Relaxed structures from a DFT study of these cases:
- a Si vacancy with added H near the interface of SiO2 on the polar faces of 4H-SiC
- a Si vacancy near the interface of SiO2 on the polar faces of 4H-SiC

They can include metastable forms and reference structures, such as a clean host or a free molecule. Learned potentials proposed many of the starting structures, and made any amorphous part.

A periodic cell (C91H9O63Si119, charge -2, net moment 1 μB), relaxed in r2SCAN:
282
Lattice="11.0972 0 0 -0.4268 11.089 0 -0.8096 0.6209 25.9901" pbc="T T T"
C 4.063 4.622 0.495
C 4.94 1.616 0.62
C 3.173 7.622 0.637
C 7.954 1.04 0.728
C 1.879 2.375 0.747
C 0.966 5.295 0.721
C 6.154 6.857 0.7
C 8.268 9.027 0.691
C 2.313 10.555 0.747
C 10.845 0.108 0.758
C 10.003 3.049 0.775
C 7.027 3.885 0.777
C 9.177 6.063 0.81
C 0.177 8.285 0.796
C 5.301 9.807 0.771
Si 3.625 2.883 1.217
Si 2.751 5.845 1.165
Si 6.589 2.169 1.346
Si 5.733 5.124 1.297
Si 4.876 8.08 1.338
Si 1.89 8.814 1.342
Si 7.026 10.318 1.267
Si 1.454 0.655 1.375
Si 0.598 3.573 1.378
Si 8.729 4.314 1.391
Si -0.232 6.58 1.432
Si 7.847 7.32 1.35
Si 9.975 9.496 1.373
Si 4.031 11.035 1.353
Si 9.626 1.361 1.488
C 3.609 2.889 3.147
C 2.738 5.836 3.116
C 6.58 2.146 3.229
C 5.715 5.107 3.191
C 7.864 7.316 3.229
C 4.867 8.069 3.215
C 1.891 8.802 3.226
C 7.021 10.309 3.184
C 4.023 11.03 3.23
C 1.455 0.663 3.251
C 9.588 1.383 3.321
C 0.605 3.603 3.252
C 8.723 4.352 3.258
C -0.235 6.567 3.281
C 9.986 9.517 3.251
Si 5.294 3.381 3.842
Si 2.328 4.118 3.817
Si 4.434 6.337 3.826
Si 6.579 8.568 3.841
Si 6.156 0.424 3.862
Si 3.171 1.172 3.856
Si 0.196 1.891 3.92
Si 8.284 2.628 3.891
Si 10.432 4.84 3.893
Si 7.424 5.591 3.857
Si 1.483 7.067 3.851
Si 9.568 7.801 3.891
Si 3.592 9.303 3.867
Si 0.603 10.023 3.882
Si 8.712 10.747 3.9
C 6.149 0.412 5.748
C 5.291 3.376 5.735
C 2.322 4.12 5.724
C 7.422 5.593 5.742
C 4.431 6.34 5.722
C 1.472 7.071 5.741
C 6.57 8.563 5.732
C 3.163 1.168 5.754
C 0.18 1.895 5.79
C 8.277 2.627 5.764
C 10.424 4.847 5.766
C 9.565 7.805 5.767
C 3.584 9.302 5.754
C 0.598 10.028 5.769
C 8.703 10.752 5.774
Si 1.459 0.666 6.414
Si 9.558 1.392 6.396
Si 6.563 2.134 6.383
Si 3.59 2.889 6.392
Si 0.619 3.627 6.39
Si 8.707 4.357 6.379
Si 5.706 5.107 6.365
Si 2.739 5.839 6.387
Si -0.237 6.578 6.382
Si 7.843 7.327 6.374
Si 4.861 8.066 6.38
Si 1.882 8.797 6.397
Si 9.987 9.53 6.412
Si 6.994 10.275 6.408
Si 4.015 11.022 6.4
C 8.706 4.355 8.244
C 5.696 5.109 8.235
C -0.24 6.585 8.248
C 7.834 7.334 8.238
C 1.45 0.67 8.297
C 9.553 1.39 8.258
C 6.554 2.127 8.253
C 3.584 2.885 8.282
C 0.617 3.63 8.262
C 2.727 5.838 8.272
C 4.854 8.066 8.26
C 1.871 8.8 8.275
C 9.98 9.536 8.289
C 6.988 10.281 8.286
C 4.007 11.019 8.285
Si 6.963 3.859 8.844
Si 9.134 6.114 8.839
Si 7.847 0.919 8.935
Si 4.855 1.651 8.95
Si 1.881 2.401 8.939
Si 10.011 3.103 8.867
Si 4.002 4.611 8.927
Si 1.021 5.351 8.932
Si 6.128 6.832 8.898
Si 3.15 7.566 8.925
Si 0.164 8.303 8.926
Si 8.262 9.049 8.933
Si 5.285 9.784 8.948
Si 2.304 10.521 8.932
Si -0.695 11.263 8.932
C 10.023 3.091 10.722
C 6.952 3.853 10.683
C 9.126 6.117 10.674
C 7.847 0.923 10.818
C 1.872 2.409 10.838
C 3.997 4.612 10.824
C 1.007 5.35 10.839
C 6.118 6.827 10.767
C 3.141 7.568 10.794
C 0.148 8.301 10.814
C 8.255 9.045 10.817
C 5.282 9.784 10.829
C 2.295 10.524 10.811
C -0.704 11.269 10.823
C 4.849 1.653 10.863
Si 8.697 4.356 11.113
Si 1.441 0.671 11.431
Si 5.734 5.102 11.395
Si -0.311 6.57 11.441
Si 7.815 7.301 11.404
Si 1.864 8.793 11.443
Si 9.959 9.537 11.442
Si 9.543 1.421 11.482
Si 6.581 2.164 11.458
Si 3.571 2.902 11.509
Si 0.57 3.628 11.48
Si 2.728 5.86 11.479
Si 4.863 8.059 11.512
Si 6.982 10.269 11.539
Si 4.005 10.99 11.493
C 8.718 4.308 12.834
C 7.948 7.118 13.22
C 1.447 0.676 13.286
C 5.769 5.077 13.262
C 4.769 8.012 13.308
C 1.826 8.809 13.314
C 9.956 9.567 13.33
C 7.018 10.396 13.339
C 6.579 2.201 13.369
C 0.536 3.636 13.433
C 2.735 5.848 13.376
C -0.348 6.561 13.359
C 4.003 10.98 13.394
C 9.578 1.46 13.494
C 3.546 2.914 13.461
Si 7.582 5.407 13.795
Si 8.313 2.866 13.89
Si 5.312 3.418 13.945
Si 10.149 4.8 13.873
Si 4.549 6.357 13.906
Si 1.387 7.082 13.921
Si 9.458 7.841 13.899
Si 0.577 10.041 13.908
Si 8.633 10.779 13.903
Si 6.17 0.418 13.951
Si 3.158 1.129 13.956
Si 0.216 1.889 14.012
Si 3.582 9.178 14.001
Si 2.224 4.202 14.05
C 8.663 4.392 15.153
H 1.237 7.152 15.374
O 4.769 6.155 15.547
O 9.225 7.974 15.515
O 6.04 0.583 15.572
O 2.971 0.997 15.594
O 5.472 3.614 15.581
O 3.317 8.948 15.632
O 0.612 10.227 15.562
O 0.467 1.687 15.686
O 2.008 4.462 15.686
O 8.658 10.546 15.717
Si 1.556 0.537 16.233
H 8.628 4.444 16.238
Si 8.379 8.98 16.443
H 8.898 11.281 16.365
Si 5.189 4.916 16.497
O 6.853 8.687 16.707
H 10.421 1.817 16.956
Si 6.154 0.916 17.124
Si 2.436 5.139 17.102
O 2.485 6.748 17.115
Si 3.173 8.238 17.091
O 7.273 2.076 17.38
O 3.912 4.576 17.442
O 9.744 1.364 17.498
O 6.324 5.233 17.61
O 4.777 1.56 17.713
O 4.636 8.17 17.727
O 1.238 11.499 17.84
O 9.176 9.007 17.86
O 6.184 10.689 17.906
O 2.139 9.088 18.029
Si 5.927 9.06 18.239
Si 8.582 2.194 18.296
O 1.533 4.569 18.336
O 8.993 3.753 18.494
O 9.116 6.475 18.71
Si 1.6 10.31 18.926
Si 8.618 8.004 19.021
O 7.026 8.162 19.133
Si 4.571 2.235 19.171
Si 5.947 5.05 19.208
O 3.004 2.578 19.381
O 5.457 3.535 19.47
Si 8.828 5.067 19.451
O 8.315 1.451 19.707
Si 1.906 3.706 19.663
H 4.982 6.028 19.698
O 5.09 9.544 19.699
O 0.224 10.052 19.746
O 7.333 5.155 20.046
O 2.699 10.636 20.08
O 5.106 1.15 20.233
O 0.543 2.991 20.191
O 9.302 8.474 20.403
Si 4.301 10.669 20.464
O 9.848 4.87 20.689
O 2.436 4.671 20.886
Si -0.859 9.693 20.878
Si 8.735 1.147 21.233
Si -0.483 3.588 21.306
O 9.313 10.961 21.296
O 9.568 2.451 21.737
O 1.063 6.701 21.792
O 4.692 10.552 22.063
O 7.41 0.934 22.161
Si 1.663 5.244 22.188
O -0.107 9.094 22.193
O 0.441 4.195 22.518
Si 0.224 7.648 22.8
Si 5.66 11.479 22.966
O 9.972 6.823 23.217
O 2.556 5.478 23.518
O 5.179 1.494 23.72
O 8.825 4.465 24.089
O 1.164 7.858 24.11
O 4.181 3.683 24.225
O 9.741 2.031 24.323
O 5.094 5.99 24.311
O 3.943 8.187 24.278
O 6.677 8.249 24.282
O 2.37 10.104 24.326
O 8.725 10.364 24.336
O 6.189 10.67 24.262
O -0.001 11.267 24.326
O 2.627 1.584 24.358
Si 9.585 5.882 24.466
Si 3.708 5.152 24.608
Si 4.107 2.169 24.706
Si 5.325 7.513 24.825
Si 2.451 8.556 24.785
Si 7.316 9.678 24.825
Si 1.499 11.321 24.895
Si 9.629 11.629 24.886
Si 8.776 3.128 25.04
O 7.409 2.163 25.315
O -0.106 5.647 25.283
O 8.539 6.76 25.351
H 0.982 3.005 25.642
H 6.248 4.494 25.673
H -0.654 8.86 25.691
H 4.465 10.438 25.667

A periodic cell (C91H9O63Si119, charge -2, net moment 1 μB), relaxed in r2SCAN:
282
Lattice="11.0972 0 0 -0.4268 11.089 0 -0.8096 0.6209 25.9901" pbc="T T T"
C 4.059 4.614 0.493
C 4.933 1.607 0.613
C 3.165 7.615 0.632
C 7.946 1.033 0.724
C 1.872 2.368 0.744
C 0.96 5.288 0.717
C 6.146 6.85 0.699
C 8.26 9.021 0.688
C 2.305 10.548 0.744
C 10.837 0.1 0.754
C 9.996 3.041 0.771
C 7.02 3.878 0.775
C 9.171 6.056 0.806
C 0.169 8.278 0.793
C 5.294 9.8 0.769
Si 3.619 2.875 1.213
Si 2.745 5.837 1.161
Si 6.581 2.161 1.342
Si 5.727 5.117 1.296
Si 7.841 7.313 1.347
Si 4.868 8.073 1.335
Si 1.882 8.807 1.338
Si 7.018 10.311 1.264
Si 4.023 11.028 1.349
Si 1.446 0.648 1.371
Si 0.591 3.566 1.374
Si 8.723 4.307 1.387
Si -0.238 6.573 1.429
Si 9.967 9.489 1.37
Si 9.618 1.354 1.484
C 3.602 2.883 3.144
C 2.731 5.83 3.113
C 1.447 0.657 3.248
C 6.572 2.14 3.225
C 0.597 3.597 3.249
C 5.708 5.101 3.189
C 7.856 7.31 3.226
C 4.859 8.062 3.212
C 1.883 8.795 3.223
C 9.978 9.51 3.248
C 7.013 10.303 3.181
C 4.014 11.024 3.227
C 9.58 1.377 3.317
C 8.716 4.346 3.255
C -0.242 6.561 3.279
Si 5.286 3.375 3.839
Si 2.32 4.112 3.814
Si 4.426 6.331 3.823
Si 1.475 7.061 3.849
Si 6.571 8.562 3.838
Si 6.148 0.418 3.859
Si 3.163 1.166 3.852
Si 0.188 1.885 3.917
Si 8.276 2.622 3.888
Si 10.425 4.833 3.891
Si 7.417 5.585 3.855
Si 9.561 7.795 3.889
Si 3.584 9.297 3.864
Si 0.595 10.017 3.879
Si 8.704 10.741 3.896
C 6.14 0.408 5.745
C 5.282 3.371 5.733
C 2.314 4.115 5.722
C 7.414 5.587 5.74
C 4.423 6.335 5.72
C 1.464 7.065 5.739
C 6.562 8.558 5.729
C 3.154 1.164 5.751
C 0.172 1.89 5.787
C 8.269 2.622 5.761
C 10.416 4.841 5.764
C 9.557 7.799 5.765
C 3.576 9.296 5.751
C 0.59 10.023 5.767
C 8.695 10.747 5.771
Si 1.45 0.661 6.411
Si 9.551 1.386 6.393
Si 6.555 2.129 6.38
Si 3.582 2.884 6.39
Si 0.611 3.621 6.389
Si 8.699 4.351 6.378
Si 5.698 5.102 6.363
Si 2.731 5.834 6.386
Si -0.245 6.571 6.38
Si 7.835 7.321 6.372
Si 4.853 8.061 6.377
Si 1.874 8.792 6.395
Si 9.979 9.525 6.409
Si 6.986 10.27 6.404
Si 4.006 11.018 6.396
C 6.544 2.124 8.25
C 8.697 4.349 8.244
C 5.688 5.106 8.235
C -0.247 6.578 8.248
C 7.826 7.329 8.236
C 1.44 0.665 8.294
C 9.545 1.385 8.254
C 3.575 2.881 8.282
C 0.609 3.625 8.263
C 2.718 5.833 8.272
C 4.845 8.061 8.257
C 1.863 8.795 8.273
C 9.972 9.53 8.284
C 6.979 10.277 8.281
C 3.997 11.016 8.28
Si 6.955 3.854 8.842
Si 9.126 6.108 8.838
Si 7.839 0.916 8.93
Si 4.847 1.647 8.946
Si 1.871 2.395 8.939
Si 10.003 3.097 8.868
Si 3.993 4.606 8.925
Si 1.014 5.345 8.935
Si 6.121 6.83 8.896
Si 3.142 7.562 8.924
Si 0.154 8.298 8.924
Si 8.255 9.046 8.929
Si 5.274 9.781 8.94
Si 2.294 10.517 8.929
Si 10.392 11.258 8.932
C 10.014 3.083 10.723
C 6.943 3.85 10.684
C 9.118 6.112 10.674
C 7.838 0.924 10.807
C 1.863 2.403 10.84
C 3.989 4.608 10.827
C 1.003 5.343 10.848
C 6.11 6.828 10.77
C 3.134 7.565 10.796
C 0.137 8.293 10.808
C 8.246 9.042 10.809
C 5.268 9.785 10.817
C 2.283 10.52 10.808
C -0.716 11.262 10.821
C 4.839 1.65 10.86
Si 8.692 4.35 11.114
Si 1.426 0.663 11.432
Si 5.728 5.1 11.385
Si -0.32 6.566 11.443
Si 7.813 7.303 11.4
Si 1.848 8.789 11.436
Si 9.948 9.531 11.448
Si 9.531 1.41 11.493
Si 6.573 2.158 11.456
Si 3.561 2.894 11.505
Si 0.56 3.617 11.486
Si 2.723 5.857 11.479
Si 4.856 8.069 11.505
Si 6.97 10.272 11.524
Si 3.992 10.988 11.489
C 8.71 4.3 12.834
C 7.96 7.11 13.217
C 1.43 0.668 13.286
C 5.761 5.082 13.267
C 4.76 8.036 13.308
C 1.807 8.802 13.305
C 9.944 9.552 13.323
C 6.996 10.395 13.307
C 6.567 2.202 13.369
C 0.526 3.621 13.444
C 2.737 5.84 13.411
C -0.353 6.547 13.357
C 3.982 10.979 13.391
C 9.553 1.438 13.479
C 3.538 2.908 13.463
Si 7.59 5.401 13.799
Si 4.545 6.38 13.814
Si 6.161 0.403 13.944
Si 8.312 2.848 13.89
Si 5.301 3.414 13.929
Si 10.144 4.79 13.875
Si 1.367 7.083 13.923
Si 9.462 7.838 13.924
Si 0.552 10.032 13.908
Si 3.135 1.122 13.961
Si 0.18 1.862 14.019
Si 3.547 9.188 13.981
Si 8.602 10.74 13.982
Si 2.214 4.178 14.058
C 8.657 4.382 15.155
H 1.207 7.157 15.374
O 9.219 7.937 15.534
O 6.021 0.59 15.561
O 2.945 1.013 15.598
O 5.465 3.671 15.569
O 5.034 6.266 15.618
O 3.293 8.943 15.621
O 0.634 10.2 15.56
O 8.604 10.506 15.632
O 0.423 1.65 15.686
O 2.032 4.435 15.7
H 5.229 7.126 16.092
Si 1.528 0.525 16.233
H 8.633 4.431 16.241
Si 8.387 9.066 16.384
Si 5.274 4.873 16.591
O 6.854 8.655 16.677
H 10.417 1.692 17.047
Si 6.274 0.927 17.097
Si 2.431 5.137 17.105
O 2.493 6.746 17.061
Si 3.134 8.255 17.086
O 7.5 1.987 17.271
O 3.937 4.638 17.439
O 4.661 8.101 17.594
O 4.955 1.696 17.699
O 6.369 5.217 17.708
O 9.14 9.042 17.839
O 1.27 11.48 17.834
O 10.053 1.529 17.933
O 6.181 10.676 17.893
O 2.162 9.073 18.081
Si 5.931 9.048 18.179
Si 8.673 2.212 18.357
O 1.565 4.583 18.356
O 8.873 3.821 18.54
O 9.105 6.509 18.728
Si 1.59 10.319 18.948
Si 8.595 8.043 18.991
O 6.994 8.166 19.117
Si 4.642 2.259 19.179
O 3.065 2.605 19.347
Si 5.981 5.079 19.327
Si 8.825 5.12 19.5
O 5.493 3.565 19.575
O 4.976 9.497 19.587
Si 1.947 3.705 19.677
H 4.981 6.056 19.742
O 0.212 10.045 19.747
O 8.22 1.516 19.756
O 2.676 10.655 20.108
O 5.125 1.119 20.201
O 0.594 2.993 20.219
O 7.351 5.251 20.164
O 9.25 8.516 20.391
Si 4.294 10.644 20.428
O 9.896 4.891 20.688
O 2.472 4.679 20.897
Si -0.889 9.711 20.87
Si 8.723 1.18 21.244
Si -0.454 3.598 21.308
O 9.305 10.995 21.288
O 9.585 2.474 21.736
O 1.072 6.709 21.789
O 4.746 10.514 22.011
O 7.418 0.958 22.201
Si 1.68 5.256 22.19
O -0.139 9.091 22.181
O 0.463 4.205 22.528
Si 0.214 7.651 22.789
Si 5.659 11.465 22.955
O 9.97 6.813 23.209
O 2.567 5.493 23.523
O 5.14 1.459 23.696
O 8.821 4.459 24.086
O 1.15 7.87 24.101
O 4.178 3.673 24.216
O 9.733 2.023 24.32
O 5.099 5.98 24.314
O 3.936 8.174 24.274
O 6.672 8.239 24.281
O 2.374 10.104 24.325
O 8.712 10.359 24.332
O 6.17 10.656 24.26
O -0.011 11.25 24.325
O 2.605 1.585 24.358
Si 9.583 5.875 24.461
Si 3.712 5.143 24.609
Si 4.093 2.157 24.696
Si 5.319 7.505 24.823
Si 2.445 8.552 24.779
Si 7.305 9.671 24.822
Si 1.49 11.314 24.892
Si 9.62 11.62 24.883
Si 8.768 3.121 25.034
O 7.396 2.158 25.309
O -0.108 5.643 25.279
O 8.538 6.754 25.346
H 0.975 2.998 25.64
H 6.242 4.489 25.672
H -0.662 8.852 25.688
H 4.458 10.432 25.665

A periodic cell (C91H9O63Si119, charge -3), relaxed in r2SCAN:
282
Lattice="11.0972 0 0 -0.4268 11.089 0 -0.8096 0.6209 25.9901" pbc="T T T"
C 4.056 4.629 0.502
C 4.93 1.627 0.64
C 3.167 7.62 0.629
C 7.956 1.037 0.732
C 0.967 5.295 0.725
C 6.153 6.857 0.698
C 8.269 9.023 0.695
C 10.845 0.105 0.758
C 1.881 2.376 0.752
C 10.009 3.047 0.779
C 7.028 3.884 0.773
C 9.177 6.061 0.81
C 0.177 8.283 0.797
C 5.299 9.809 0.776
C 2.313 10.554 0.753
Si 3.621 2.89 1.237
Si 2.748 5.847 1.178
Si 5.733 5.123 1.3
Si 4.873 8.08 1.34
Si 1.889 8.812 1.348
Si 7.027 10.315 1.276
Si 1.454 0.655 1.382
Si 6.591 2.169 1.352
Si 0.601 3.573 1.386
Si 8.732 4.312 1.393
Si -0.231 6.579 1.437
Si 7.848 7.316 1.356
Si 9.977 9.493 1.38
Si 4.03 11.036 1.365
Si 9.627 1.359 1.496
C 2.744 5.836 3.12
C 6.587 2.144 3.229
C 3.614 2.89 3.155
C 5.722 5.105 3.19
C 7.869 7.313 3.228
C 4.872 8.066 3.213
C 1.898 8.799 3.227
C 7.028 10.305 3.186
C 4.029 11.029 3.235
C 1.462 0.661 3.253
C 9.596 1.38 3.322
C 0.612 3.602 3.254
C 8.729 4.349 3.256
C -0.229 6.565 3.282
C 9.992 9.514 3.252
Si 2.334 4.117 3.828
Si 4.442 6.335 3.834
Si 6.585 8.564 3.849
Si 6.164 0.422 3.871
Si 3.178 1.17 3.865
Si 0.204 1.888 3.927
Si 8.292 2.625 3.897
Si 5.303 3.38 3.851
Si 10.439 4.837 3.899
Si 7.432 5.588 3.864
Si 1.489 7.065 3.859
Si 9.575 7.798 3.898
Si 3.6 9.3 3.876
Si 0.61 10.02 3.889
Si 8.719 10.743 3.907
C 6.162 0.409 5.75
C 5.304 3.375 5.737
C 2.336 4.117 5.725
C 7.434 5.589 5.741
C 4.446 6.336 5.723
C 1.486 7.066 5.741
C 6.582 8.558 5.734
C 3.176 1.165 5.755
C 0.194 1.89 5.787
C 8.289 2.623 5.763
C 10.436 4.842 5.764
C 9.576 7.8 5.767
C 3.599 9.296 5.756
C 0.611 10.023 5.769
C 8.716 10.747 5.774
Si 1.472 0.661 6.42
Si 9.572 1.387 6.401
Si 6.577 2.13 6.392
Si 3.605 2.885 6.401
Si 0.632 3.621 6.395
Si 8.72 4.353 6.388
Si 5.722 5.106 6.379
Si 2.755 5.836 6.396
Si -0.224 6.571 6.388
Si 7.856 7.321 6.387
Si 4.877 8.06 6.394
Si 1.898 8.792 6.405
Si 9.999 9.524 6.42
Si 7.008 10.269 6.419
Si 4.029 11.018 6.41
C 8.723 4.348 8.242
C 5.719 5.109 8.243
C -0.22 6.575 8.244
C 7.853 7.326 8.242
C 1.469 0.663 8.292
C 9.571 1.383 8.252
C 6.571 2.122 8.253
C 3.604 2.88 8.283
C 0.637 3.622 8.256
C 2.749 5.832 8.271
C 4.877 8.058 8.267
C 1.893 8.793 8.272
C 9.998 9.527 8.286
C 7.006 10.274 8.289
C 4.025 11.015 8.286
Si 7.866 0.915 8.94
Si 1.901 2.394 8.944
Si 10.031 3.097 8.869
Si 6.984 3.853 8.856
Si 4.026 4.605 8.937
Si 1.044 5.342 8.932
Si 9.153 6.107 8.855
Si 6.157 6.831 8.931
Si 3.174 7.559 8.937
Si 0.185 8.294 8.927
Si 2.322 10.515 8.937
Si -0.677 11.257 8.933
Si 4.876 1.646 8.959
Si 8.28 9.036 8.951
Si 5.302 9.777 8.959
C 10.05 3.08 10.712
C 6.975 3.847 10.69
C 9.151 6.108 10.676
C 7.869 0.922 10.809
C 1.9 2.399 10.836
C 4.029 4.604 10.825
C 1.043 5.333 10.823
C 6.154 6.83 10.8
C 3.17 7.561 10.8
C 0.175 8.287 10.798
C 8.276 9.036 10.82
C 5.297 9.781 10.83
C 2.314 10.516 10.809
C -0.681 11.264 10.809
C 4.873 1.647 10.867
Si 8.728 4.349 11.119
Si 1.458 0.661 11.432
Si 5.767 5.103 11.415
Si -0.278 6.549 11.43
Si 1.882 8.782 11.443
Si 9.983 9.527 11.432
Si 9.564 1.413 11.485
Si 6.608 2.158 11.473
Si 3.598 2.897 11.514
Si 0.595 3.615 11.476
Si 2.758 5.848 11.476
Si 7.857 7.3 11.511
Si 4.892 8.062 11.546
Si 7.001 10.266 11.537
Si 4.021 10.985 11.499
C 8.743 4.283 12.832
C 1.462 0.666 13.285
C 5.811 5.085 13.278
C -0.262 6.521 13.32
C 7.975 7.162 13.3
C 4.774 8.03 13.341
C 1.838 8.8 13.311
C 9.985 9.544 13.281
C 7.023 10.408 13.312
C 6.597 2.198 13.391
C 0.565 3.612 13.422
C 2.779 5.828 13.367
C 4.005 10.98 13.397
C 9.591 1.437 13.454
C 3.576 2.911 13.465
Si 7.658 5.452 13.779
Si 6.189 0.402 13.939
Si 8.351 2.855 13.889
Si 10.187 4.786 13.853
Si 4.576 6.363 13.9
Si 1.429 7.057 13.895
Si 9.541 7.782 13.855
Si 0.576 10.022 13.894
Si 8.654 10.742 13.925
Si 3.164 1.13 13.958
Si 0.207 1.866 13.998
Si 5.346 3.429 13.952
Si 2.246 4.189 14.033
Si 3.575 9.177 13.993
C 8.725 4.382 15.149
H 6.688 8.374 15.205
H 1.29 7.123 15.348
O 9.596 7.95 15.501
O 6.024 0.495 15.576
O 2.955 1.029 15.602
O 5.49 3.621 15.602
O 4.763 6.171 15.561
O 0.655 10.208 15.553
O 8.734 10.509 15.581
O 0.421 1.661 15.677
O 2.019 4.461 15.677
O 3.315 8.958 15.653
O 7.041 8.474 16.11
Si 1.528 0.541 16.209
H 8.718 4.435 16.235
Si 8.575 9.008 16.19
Si 5.187 4.927 16.497
H 10.384 1.704 17.046
Si 6.207 0.811 17.111
Si 2.427 5.138 17.087
O 2.466 6.751 17.138
Si 3.101 8.252 17.086
O 7.431 1.852 17.326
O 3.904 4.579 17.445
O 6.288 5.269 17.646
O 4.88 1.528 17.748
O 4.557 8.21 17.797
O 8.983 9.02 17.763
O 1.232 11.505 17.827
O 10.018 1.56 17.936
O 6.07 10.505 17.897
O 2.104 9.091 18.078
O 1.519 4.59 18.331
Si 8.612 2.181 18.364
O 8.748 3.796 18.554
Si 5.633 9.105 18.578
O 8.994 6.511 18.718
Si 8.474 8.041 18.924
Si 1.509 10.327 18.92
O 6.864 8.148 19.012
Si 4.568 2.25 19.156
Si 5.881 5.073 19.228
O 2.997 2.604 19.335
O 5.472 3.529 19.482
Si 8.703 5.115 19.486
Si 1.888 3.722 19.648
H 4.849 5.993 19.699
O 0.115 10.04 19.696
O 8.183 1.474 19.771
O 4.926 9.558 19.972
O 7.224 5.277 20.125
O 2.554 10.673 20.144
O 0.524 3.031 20.203
O 5.005 1.179 20.288
O 9.091 8.582 20.321
Si 4.109 10.765 20.629
O 9.781 4.9 20.678
Si -0.978 9.71 20.828
O 2.43 4.672 20.888
Si 8.683 1.183 21.264
Si -0.525 3.63 21.292
O 9.27 11.005 21.32
O 9.53 2.49 21.739
O 1.051 6.72 21.766
O -0.217 9.059 22.116
O 7.366 0.948 22.211
Si 1.646 5.263 22.177
O 4.538 10.672 22.203
O 0.403 4.24 22.506
Si 0.19 7.655 22.768
Si 5.63 11.529 23.047
O 9.96 6.809 23.209
O 2.528 5.519 23.515
O 5.221 1.571 23.823
O 8.831 4.459 24.096
O 1.136 7.909 24.067
O 4.099 3.697 24.221
O 9.764 2.031 24.321
O 5.076 5.987 24.31
O 3.929 8.177 24.271
O 6.667 8.248 24.278
O 2.38 10.109 24.333
O 8.707 10.373 24.333
O 6.163 10.658 24.292
O -0.003 11.241 24.331
O 2.624 1.575 24.361
Si 9.587 5.878 24.47
Si 3.673 5.174 24.612
Si 4.077 2.199 24.749
Si 5.315 7.51 24.826
Si 2.437 8.556 24.777
Si 7.309 9.674 24.836
Si 1.497 11.315 24.906
Si 9.63 11.624 24.89
Si 8.795 3.122 25.047
O 7.441 2.142 25.319
O -0.099 5.662 25.282
O 8.538 6.758 25.348
H 0.988 3.008 25.648
H 6.249 4.492 25.669
H -0.651 8.858 25.692
H 4.459 10.441 25.674
